Computed values

| Formula | System | Theory | Remark | Core-level C 1s binding-energy shift (relative to C bonded to 3 H and C in gaseous acetone) [eV] | Initial-state part of the C 1s shift (relative to C bonded to 3 H and C in gaseous acetone) [eV] | Final-state (screening) part of the C 1s shift (relative to C bonded to 3 H and C in gaseous acetone) [eV] |
|---|---|---|---|---|---|---|
| α-cristobalite SiO2(101) surface with 2.4 OSi(CH3)3 and 2.4 OH groups per nm² | C atom (in C3H6O; bonded to 3 H and C; one of 2 alike) of reacted acetone (turned into C4H9O (with CH3 from the slab, on Si)), coverage 0.61 per nm² | r2SCAN ΔSCF on r2SCAN+rVV10 geometries | not checked against measurements; one of several forms of this termination; other products may be lower | -1.95 | -0.83 | -1.12 |